DFT results

Task: estimate the DFT (PBE) result for CdHgZn2S4 (Cm).
Answer: calculated Eg 0.81 eV

Q: What does HSE06@PBE give for orthorhombic CdZnSn4O10 (#38) ((010) plane strained biaxially by -2%)?
A: The calculated Eg is 2.40 eV.

Q: What does DFT (PBE) give for cubic TaAg3 (#221) (uniaxial strain ∥ [111]: +3%, transverse dimensions constant)?
A: The calculated Eg is 0.00 eV.

Task: estimate the DFT (PBEsol) result for tetragonal PtNiCu6 (#123) ((001) plane strained biaxially by +3%).
Answer: calculated Eg 0.00 eV